hexagonal La2O3 [P-3m1], Pd migration by the interstitial mechanism, path: the lowest for long-range travel within one plane, charge 0 by DFT-r2SCAN (remark: a rival form or path lies close; not checked against measurements) => migration barrier at a hydrostatic volumetric strain of -1.5% 0.074 eV, migration barrier at a hydrostatic volumetric strain of +1.5% 0.168 eV, activation energy for migration under -2% biaxial strain in the (001) plane 0.080 eV, activation energy for migration under +2% biaxial strain in the (001) plane 0.158 eV, E<sub>m</sub> under [100] uniaxial stress at +1% strain (most favourable orientation) 0.153 eV
hafnon (HfSiO<sub>4</sub>), diffusion of the Cl<sub>O</sub>-v<sub>O</sub> complex, path: the lowest for long-range travel, charge +1 by DFT-r2SCAN (remark: not checked against measurements) => migration barrier at a hydrostatic volumetric strain of -1.5% 4.194 eV, migration barrier at a hydrostatic volumetric strain of +1.5% 4.189 eV, activation energy for migration under -2% biaxial strain in the (001) plane 4.213 eV, activation energy for migration under +2% biaxial strain in the (001) plane 4.026 eV, E<sub>m</sub> under [100] uniaxial stress at -1% strain (most favourable orientation) 4.204 eV, E<sub>m</sub> under [100] uniaxial stress at +1% strain (most favourable orientation) 4.158 eV
MgO, migration of the Zn interstitial, path: the lowest for long-range travel, charge 0 by DFT-r2SCAN (remark: not checked against measurements) => migration barrier at a hydrostatic volumetric strain of -1.5% 0.905 eV, migration barrier at a hydrostatic volumetric strain of +1.5% 0.794 eV, lowest migration barrier over all orientations under -2% biaxial strain in the (001) plane 0.792 eV, lowest migration barrier over all orientations under +2% biaxial strain in the (001) plane 0.690 eV, E<sub>m</sub> under [110] uniaxial stress at -1% strain (most favourable orientation) 0.856 eV, E<sub>m</sub> under [110] uniaxial stress at +1% strain (most favourable orientation) 0.800 eV